{"compound": "(0001) La3Sc surface", "space_group": "#194", "system": "slab thickness = 8.5 Å", "method": "GGA-PBE", "electronic DOS in a window of about ±0.2 eV centered on the Fermi energy [states/eV per atom]": 1.822}